First-principles data

According to r2SCAN+D3(BJ), a neutral Be vacancy (V_Be) (site 1 of 2) in Be2H3BO5 (No. 1) (cell size N_atoms = 33) has a total spin magnetic moment of the cell of 2 μB and a maximum site-projected spin moment of 0.391 μB.
According to r2SCAN meta-GGA, BaGaAlSeS3 (No. 39) has a mass density of 3.623 g/cc, an average nearest-neighbor distance ⟨dNN⟩ of 2.431 angstrom, an a-axis length of 6.015 angstrom, a length of lattice vector b of 11.17 angstrom, a lattice parameter c of 11.16 angstrom and a mean bond length at the S site for 2-fold coordination of 2.278 angstrom.
At the r2SCAN+rVV10 level, a Fe dopant on a Mo site (Fe_Mo) in TiWMo2Si8 (No. 123) (sublattice concentration 1/8) shows a ΔE_sub of 1.9 eV.
At the r2SCAN meta-GGA level, the (11-20) surface of Ba2NH (P-3m1) (9.6 Å film) shows an ionization energy of 1.8 eV.
At the DFT (PBEsol) level, In substituting for Mo (site 3 of 3) in HfMoN2 (P312) (1 in 9) shows a N(E) within ~0.4 eV of EF of 0.331 states/eV per atom.
At the SOGGA level, a neutral Ca-on-Zn antisite defect (Ca_Zn) in Ca2Pt4ZnSi3 (No. 115) (40-atom supercell, referenced to the pure elements) (remark: doubtful: it includes the strain energy of another functional's geometry) shows a formation enthalpy of 0.5 eV.
At the TPSS level, a two-dimensional structure of WMoSTe3 (No. 11) (thickness 1 layer) (remark: doubtful: it includes the strain energy of another functional's geometry) shows a formation energy per atom of -0.3 eV per atom.
At the N12 level, Ta3S4 (No. 176) (remark: doubtful: it includes the strain energy of another functional's geometry) shows a formation energy per atom of -1.0 eV per atom.
According to HSE06 hybrid DFT, the (100) surface of Ag8In (I4/mmm) (8.7 Å film) has a N(E) within ~0.2 eV of EF of 0.273 states/eV per atom.
At the r2SCAN meta-GGA level, a Re dopant on a Mn site (Re_Mn) in TiMnAl2 (No. 123) (sublattice concentration 1/8) shows a N(E) within ~0.4 eV of EF of 0.635 states/eV per atom, a spin polarization near EF of -22.80 %, a total spin magnetic moment of the cell of 23.48 μB and a maximum site-projected spin moment of 3.277 μB.
According to DFT (PBEsol), a neutral Y vacancy (V_Y) in LaYRu2Zn (No. 44) (30-atom supercell, referenced to the pure elements) has a formation enthalpy of 3.3 eV.
At the optB88-vdW level, a W dopant on a Ta site (W_Ta) in TaNb5As2P4 (No. 1) (sublattice concentration 1/4) (remark: doubtful: it includes the strain energy of another functional's geometry) shows a ΔE_sub of 1.1 eV.
At the rVV10 level, Zr4Ta4Se15S (P3m1) shows a N(E) within ~0.4 eV of EF of 0.401 states/eV per atom.
At the DFT (PBEsol) level, a (001)-oriented MgAgF4 surface (No. 14) (8.1 Å thick film) shows an E_vac − EF of 6.9 eV.
At the rMS-RPBEl level, a two-dimensional structure of TiSTe (No. 10) (4-layer-thick film) shows a calculated band-gap energy of 0.0 eV.
At the HSE06 hybrid DFT level, a (100)-oriented TaCo2Al5 surface (No. 139) (7.8 Å thick film) shows a N(E) within ~0.2 eV of EF of 0.460 states/eV per atom.
According to DFT (PBEsol), a neutral Al-on-Sb antisite defect (Al_Sb) in Ga2Al2P3Sb (No. 156) (32-atom supercell, referenced to the pure elements) (remark: doubtful) has a formation enthalpy of 0.8 eV.
At the r2SCAN+SOC level, FrAgSnCl2F4 (No. 5) shows a formation energy per atom of -2.1 eV per atom.
At the BEEF-vdW level, an Al dopant on a Zn site (Al_Zn) in Ni4Cu3Zn (No. 139) (sublattice concentration 1/4) shows a N(E) within ~0.4 eV of EF of 1.052 states/eV per atom.
At the DFT (PBEsol) level, a (001)-oriented NiAuSn4 surface (No. 14) (6.6 Å thick film) shows a N(E) within ~0.2 eV of EF of 0.468 states/eV per atom.
According to rVV10, Ti2Sn3SSe9 (No. 8) has a N(E) within ~0.4 eV of EF of 0.405 states/eV per atom.
At the EAM (force field) level, Cu2Pd8Pt (C2/m) shows a mean atomic volume of 14 Å^3/atom.
According to HSE06 hybrid DFT, a (11-20)-oriented LaRh2CoGa4 surface (No. 166) (10.4 Å thick film) has an E_vac − EF of 4.0 eV.
At the r2SCAN meta-GGA level, the (100) surface of GdVO3 (Pnma) (11.2 Å film) (remark: not the ground state) shows an ionization energy of 3.3 eV.